Computed values

According to PET-MAD-S 1.6 (machine-learned potential), RhNiAs (100) in #129 (12.4 Å film) has a surface energy per unit area of 1.59 J m-2.
According to GGA-PBE, the (100) surface of TiBrCl in P4/nmm (4.6 Å film) has a surface energy per unit area of 0.13 J m-2.
According to GGA-PBEsol, the (0001) surface of ilmenite-type MgGeO3 in R-3 (4.6 Å film) has a surface energy per unit area of 1.06 J m-2.
According to GGA-PBEsol, RuRh (001) in #12 (8.2 Å film) has a surface energy per unit area of 2.97 J m-2.
According to EAM (force field), theta-Al2Cu (101) in #140 (5.6 Å film) has a surface energy per unit area of 1.19 J m-2.
In experiments on TiC (Fm-3m), the mean surface energy is 1.19 J/m² (face). According to GGA-PBEsol, B3 TiC (110) (14.9 Å film) has a surface energy per unit area of 2.06 J m-2.
According to r2SCAN meta-GGA, ordered Sc0.5Al0.5N (110) in #123 (19.3 Å film) has a surface energy per unit area of 1.11 J m-2.
According to GGA-PBE, vacancy-ordered double perovskite Cs2MoCl6 (111) (6.1 Å film) has a surface energy per unit area of 0.06 J m-2.
According to SevenNet-0 (machine-learned potential), the (010) surface of CdZn2O3 in Imm2 (10.2 Å film) has a surface energy per unit area of 0.80 J m-2.
According to GGA-PBEsol, CeLaAl2Si2 (010) in #44 (4.3 Å film) (remark: doubtful: it includes the strain energy of another functional's geometry) has a surface energy per unit area of 1.31 J m-2.
According to PBEsol+D3(BJ), SrCu2Sb2 (100) in #129 (9.1 Å film) (remark: doubtful: it includes the strain energy of another functional's geometry) has a surface energy per unit area of 1.17 J m-2.
Experimentally, the (110) surface of GaAs (F-43m) has a surface energy of 0.87 J/m² ((110) face, fracture energy, fracture experiments). At the PET-MAD-S 1.6 (machine-learned potential) level, zinc-blende GaAs (110) (10.2 Å film) shows a surface energy per unit area of 0.67 J m-2.
At the MACE-MPA-0+D3(BJ) (machine-learned potential) level, the (11-20) surface of ScGaAlN3 in P3m1 (8.1 Å film) shows a surface energy per unit area of 1.82 J m-2.
At the MACE-MPA-0 (machine-learned potential) level, Ba2LaNbO6 (010) in #12 (6.1 Å film) shows a surface energy per unit area of 0.92 J m-2.
According to GGA-PBE, the (10-10) surface of NiAs-type ScTe in P63/mmc (3.5 Å film) (remark: doubtful: it includes the strain energy of another functional's geometry) has a surface energy per unit area of 0.61 J m-2.
At the PBEsol+D3(BJ) level, ordered Cd0.5Hg0.5Te (11-20) in #156 (6.9 Å film) (remark: doubtful: it includes the strain energy of another functional's geometry) shows a surface energy per unit area of 0.40 J m-2.
According to r2SCAN meta-GGA, the (11-20) surface of TiW2CN2 in P-6m2 (4.3 Å film) has a surface energy per unit area of 3.52 J m-2.
In experiments on SiO2 (amorphous), the mean surface energy is 0.27 J/m² (surface enthalpy). At the revPBE level, rutile-type SiO2 (001) (8.1 Å film) (remark: doubtful: it includes the strain energy of another functional's geometry) shows a surface energy per unit area of 2.20 J m-2.
At the PET-OMAD-S (machine-learned potential) level, KLiZnS2 (100) in #119 (3.9 Å film) shows a surface energy per unit area of 0.38 J m-2.
At the GGA-PBE level, Nb3CN2 (001) in #71 (4.7 Å film) (remark: doubtful: it includes the strain energy of another functional's geometry) shows a surface energy per unit area of 1.92 J m-2.
According to GGA-PBEsol, YSc2InN4 (100) in #139 (11.6 Å film) has a surface energy per unit area of 1.04 J m-2.
At the MEAM (force field) level, Pt2Mo-type VNi2 (010) (8.9 Å film) shows a surface energy per unit area of 2.54 J m-2.
According to GGA-PBEsol, a (001)-oriented surface of clinocervantite (SbO2) (9.1 Å film) has a surface energy per unit area of 1.29 J m-2.
According to r2SCAN meta-GGA, AuInSn2 (110) in #123 (4.8 Å film) (remark: doubtful: it includes the strain energy of another functional's geometry) has a surface energy per unit area of 0.35 J m-2.
At the r2SCAN meta-GGA level, the (001) surface of rock-salt ScN in Fm-3m (4.5 Å film) (remark: doubtful: it includes the strain energy of another functional's geometry) shows a surface energy per unit area of 1.31 J m-2.
According to GGA-PBEsol, ordered WGe0.5Si1.5 (010) in #65 (4.0 Å film) has a surface energy per unit area of 2.37 J m-2.
At the PET-MAD-S 1.6 (machine-learned potential) level, the (010) surface of TaNbGa6 in C2/m (7.7 Å film) shows a surface energy per unit area of 1.60 J m-2.
According to DFT-LDA, BeZrB (11-20) in #187 (6.8 Å film) (remark: doubtful: it includes the strain energy of another functional's geometry) has a surface energy per unit area of 3.23 J m-2.
At the PBE+D3 level, Al3Ag (111) in #221 (11.6 Å film) (remark: doubtful: it includes the strain energy of another functional's geometry) shows a surface energy per unit area of 0.94 J m-2.
Experiment gives Ag (Fm-3m) a mean surface energy of 1.1 J/m². According to EAM (force field), Ag (001) in #225 (12.4 Å film) has a surface energy per unit area of 0.70 J m-2.
At the PET-MAD-S 1.6 (machine-learned potential) level, the (010) surface of TaNbCN in Cm (6.0 Å film) shows a surface energy per unit area of 3.25 J m-2.
According to PET-MAD-S 1.6 (machine-learned potential), the (11-20) surface of Zn2SeTe in P3m1 (6.2 Å film) has a surface energy per unit area of 0.34 J m-2.